{"compound": "wurtzite MgSe", "method": "AM05", "remark": "doubtful: it includes the strain energy of another functional's geometry", "energy relative to the NiAs type structure [meV/atom]": 16.99}